## PtBiTe (space group #31)
BLYP results
N(E) within ~0.2 eV of E_F: 0.555 states/eV per atom

## Nb2IrPt5 (space group I4/mmm), -2% uniaxial strain along [100]
DFT (LDA) results
N(E) within ~0.2 eV of E_F: 0.967 states/eV per atom

## MnPt₅Fe₂ (space group #139)
BLYP results
remark: not the ground state
N(E) within ~0.2 eV of E_F: 0.929 states/eV per atom
spin polarization P close to the Fermi level: -24.65 %
largest on-site spin moment: 3.590 μB

## ZrNiCuZn (space group F-43m)
DFT-PBEsol results
N(E) within ~0.2 eV of E_F: 0.787 states/eV per atom
average v_F: 3.447 10⁵ m/s
G_VRH: 33.68 GPa
isotropic Young's modulus in the Voigt–Reuss–Hill (VRH) scheme: 94.02 GPa
C11: 186.4 GPa
C12: 132.6 GPa

## dinickel boride (space group #140), under biaxial strain of +1% in the (001) plane
DFT-r2SCAN results
N(E) within ~0.2 eV of E_F: 0.608 states/eV per atom
energy difference ΔE with respect to the unstrained lattice: 2.687 meV/atom
direction-averaged in-plane stress σ_ip (positive for tension): 4.841 GPa

## Mg₂NiGa₃ (space group #25), keeping the Mg₂PdGa₃ lattice
DFT-PBEsol results
N(E) within ~0.2 eV of E_F: 0.374 states/eV per atom

## shandite-type Ni₃In₂Se₂, under biaxial strain of -0.75% in the (112̄0) plane
DFT-r2SCAN results
N(E) within ~0.2 eV of E_F: 0.502 states/eV per atom
energy difference ΔE with respect to the unstrained lattice: 0.814 meV/atom
direction-averaged in-plane stress σ_ip (positive for tension): -1.033 GPa

## HfRh₂Co (space group #123)
HSE12 results
N(E) within ~0.2 eV of E_F: 0.353 states/eV per atom
spin polarization P close to the Fermi level: -61.34 %
largest on-site spin moment: 2.288 μB

## La₂AuCu (space group #123)
DFT-r2SCAN results
N(E) within ~0.2 eV of E_F: 0.829 states/eV per atom
average v_F: 4.598 10⁵ m/s
directionally averaged bare plasma frequency: 5.099 eV
bare in-plane plasma frequency ω_p,ab: 5.262 eV
bare c-axis plasma frequency ω_p,c: 4.756 eV
orientation-averaged ρλ product: 11.86 10⁻¹⁶ Ω m²

## CaLaIr (space group #156), keeping the SrLaIr lattice
DFT-PBEsol results
N(E) within ~0.2 eV of E_F: 0.504 states/eV per atom
average v_F: 3.070 10⁵ m/s
directionally averaged bare plasma frequency: 2.083 eV
bare in-plane plasma frequency ω_p,ab: 2.056 eV
bare c-axis plasma frequency ω_p,c: 2.137 eV
orientation-averaged ρλ product: 40.96 10⁻¹⁶ Ω m²

## Sc2Ni2Ge (space group Immm), +3% biaxial strain in the (010) plane, other dimensions held
AM05 results
N(E) within ~0.2 eV of E_F: 0.790 states/eV per atom

## HfZrN (space group #31)
HSE12s+SOC results
N(E) within ~0.2 eV of E_F: 0.335 states/eV per atom

## LiRuSb₂O₆ (space group #146), keeping the LiRuBi₂O₆ lattice
DFT-HSE06 results
remark: doubtful: a missing or small moment may come from starting with too little spin, or none
N(E) within ~0.2 eV of E_F: 0.301 states/eV per atom

## MgLa₃O (space group #221)
DFT-HSE06 results
remark: doubtful
N(E) within ~0.2 eV of E_F: 0.621 states/eV per atom

## Zr₂Ti₂PbP (space group #107)
WC results
N(E) within ~0.2 eV of E_F: 0.868 states/eV per atom

## Sn₂PbSi (space group #187), -3% [0001] uniaxial strain, lateral dimensions fixed
DFT-r2SCAN results
remark: doubtful
N(E) within ~0.2 eV of E_F: 0.160 states/eV per atom

## Zn5SSe3Te (space group R3m)
DFT-r2SCAN results
N(E) within ~0.2 eV of E_F: 0.151 states/eV per atom

## TiAuZn (space group P-3m1), on the lattice of TiRhZn
WC results
N(E) within ~0.2 eV of E_F: 0.530 states/eV per atom

## CsCl-type ruthenium aluminide, under biaxial strain of +1.5% in the (110) plane
r2SCAN+SOC results
N(E) within ~0.2 eV of E_F: 0.768 states/eV per atom
average v_F: 5.617 10⁵ m/s

## rock-salt cadmium selenide, under biaxial strain of +1% in the (001) plane
r2SCAN+D3(BJ) results
N(E) within ~0.2 eV of E_F: 0.168 states/eV per atom
average v_F: 3.127 10⁵ m/s
energy difference ΔE with respect to the unstrained lattice: 1.595 meV/atom
direction-averaged in-plane stress σ_ip (positive for tension): 1.331 GPa

## Ti₂B (space group #166)
DFT-r2SCAN results
N(E) within ~0.2 eV of E_F: 0.801 states/eV per atom
average v_F: 2.639 10⁵ m/s

## MgNiPtZn (space group #216)
DFT-PBEsol results
N(E) within ~0.2 eV of E_F: 0.470 states/eV per atom
average v_F: 5.463 10⁵ m/s
directionally averaged bare plasma frequency: 6.090 eV
orientation-averaged ρλ product: 9.270 10⁻¹⁶ Ω m²

## TiV₄AlC₂ (space group #187)
WC results
N(E) within ~0.2 eV of E_F: 0.929 states/eV per atom

## Ti₄Co₃Cu (space group #47), +4.5% shear, axes [100] and [010]
vdW-DF2 results
N(E) within ~0.2 eV of E_F: 1.008 states/eV per atom
spin polarization P close to the Fermi level: 33.84 %
largest on-site spin moment: 0.818 μB

## W₂IrPt (space group #139)
vdW-DF-cx results
N(E) within ~0.2 eV of E_F: 0.597 states/eV per atom
average v_F: 5.166 10⁵ m/s
energy difference ΔE with respect to the Pmm2 phase: 49.60 meV/atom

## Ti₃Cu₂ (space group #139), at a pressure of 4 GPa
DFT-HSE06 results
N(E) within ~0.2 eV of E_F: 0.725 states/eV per atom

## ScZrIr₂ (space group #225)
DFT-r2SCAN results
N(E) within ~0.2 eV of E_F: 0.765 states/eV per atom
average v_F: 4.993 10⁵ m/s
directionally averaged bare plasma frequency: 6.003 eV
orientation-averaged ρλ product: 8.194 10⁻¹⁶ Ω m²

## Sc₂AuIn (space group #123)
SCAN results
N(E) within ~0.2 eV of E_F: 0.611 states/eV per atom

## Zr₆CdGa (space group #200)
DFT-HSE06 results
N(E) within ~0.2 eV of E_F: 0.367 states/eV per atom

## SrAuLiSi₂ (space group #119)
DFT-HSE06 results
N(E) within ~0.2 eV of E_F: 0.282 states/eV per atom
G_VRH: 49.83 GPa
isotropic Young's modulus in the Voigt–Reuss–Hill (VRH) scheme: 120.2 GPa
C11: 125.8 GPa
C12: 24.24 GPa
C13: 45.31 GPa

## TiTe3 (space group P21/m), at 8 GPa
rVV10 results
N(E) within ~0.2 eV of E_F: 0.412 states/eV per atom

## TiPtS2Se2 (space group P-3m1), at 6 GPa
HSE06+D3(BJ) results
N(E) within ~0.2 eV of E_F: 0.133 states/eV per atom